Simulation summary

formula & system & theory & remark & result \\
\hline
initially bare 4H-SiC(11-20), after adsorbing 29.8 O per nm² & 1.07 nm² cell & r2SCAN+rVV10 & a rebuilt layer, which a real surface needn't reach; from a provisional projection & ICOHP(O-Si), mean for added O bonded to 2 Si -8.86 eV; mean ICOBI per O–Si bond, added O with 2 Si neighbours 0.76 \\
Si0.5Ge0.5(100)-(2×1), with one H on each dimer atom, after adsorbing 6.5 O per nm² & 1.23 nm² cell & r2SCAN+rVV10 & a rebuilt layer, which a real surface needn't reach; from a provisional projection; one random arrangement of the alloy & avg. O-Si ICOHP (added O bonded to 2 Si, ≥1 of them over 0.6 Å above it) -8.49 eV; average O-Si bond order (ICOBI) for added O bonded to 2 Si (at least one of them more than 0.6 Å above the O) 0.76 \\